First-principles data

When sodium oxide (110) [Fm$\bar{3}$m] deposited on barium titanate (110) [P4mm], coincidence cell 4 is calculated with r2SCAN+rVV10, the work of separation (WoS) is 0.912 J/m², the shortest interfacial contact distance is 2.17 angstrom and the interfacial dipole shift is -0.817 eV.
We ran r2SCAN+rVV10 on Fm-3m Cu(111) on P63/mmc LaSeF(0001) (remark: this method failed a lab check: work of separation) and found that its work of separation (WoS) is 1.05 J/m².
We ran r2SCAN+rVV10 with HSE06 band edges on a film of silver(100) [Fm$\bar{3}$m] on BeO$_2$H$_2$(011) [P2$_1$2$_1$2$_1$], coincidence cell 3 (remark: this method failed a lab check: a barrier's change between two metals on one substrate) and found that its Schottky barrier Φ$_n$ is 2.72 eV and its Schottky barrier Φ$_p$ is 4.89 eV.
When gold(111) [Fm$\bar{3}$m] deposited on RbErO$_2$(0001) [R$\bar{3}$m] is calculated with r2SCAN+rVV10 (remark: this method failed a lab check: work of separation), the work of separation (WoS) is 0.547 J/m².
We ran r2SCAN+rVV10 with HSE06 band edges on Pm-3m PrCd(100) on I4mm Pb2ZrTiO6(100) [perovskite (110)] (remark: this method failed a lab check: a barrier's change between two metals on one substrate; 4f levels left out) and found that its Schottky barrier Φ$_p$ is 2.95 eV.
When lanthanum nitride (100) [Fm$\bar{3}$m] deposited on molybdenum disulfide (0001) [R3m] is calculated with r2SCAN+rVV10, the work of separation (WoS) is 0.686 J/m², the shortest interfacial contact distance is 3.23 angstrom and the interfacial dipole shift is -1.63 eV.
When silicon(111) [Fd$\bar{3}$m] with a terbium phosphate (100) [I4$_1$/amd] overlayer is calculated with r2SCAN+rVV10 with HSE06 band edges (remark: 4f levels left out), the E$_v$(TbPO$_4$) - E$_v$(Si) is -4.02 eV and the E$_c$(TbPO$_4$) - E$_c$(Si) is 2.77 eV.
When zirconium oxysulfide (100) [P2$_1$3] deposited on InGaAs$_2$(001) [P$\bar{4}$m2] [zincblende (100)], coincidence cell 3 is calculated with r2SCAN+rVV10, the work of separation (WoS) is 1.67 J/m², the shortest interfacial contact distance is 2.60 angstrom and the interfacial dipole shift is -0.405 eV.
When Pm-3m SrTiO3(100) on I4/mmm Th2N2Te(102) is calculated with r2SCAN+rVV10, the work of separation (WoS) is 1.89 J/m², the shortest interfacial contact distance is 1.88 angstrom and the interfacial dipole shift is 0.758 eV.
We ran HSE06 on CdIn$_2$GeN$_4$ in I$\bar{4}$2m, tetragonal and found that its calculated VBM–CBM gap is 1.15 eV.
We ran HSE06+SOC on the interface of Ga$_{0.5625}$Al$_{0.4375}$N with Ga$_{0.125}$Al$_{0.875}$N, pseudomorphic on GaN(0001) (remark: this method failed a lab check: barrier for holes) and found that its E$_v$(Ga0.5625Al0.4375N) - E$_v$(Ga0.125Al0.875N) is 0.190 eV.
We ran r2SCAN+rVV10 on Im-3m Ta(110) on R3m BaTiO3(11-20) and found that its shortest interfacial contact distance is 2.08 angstrom and its interfacial dipole shift is 1.39 eV.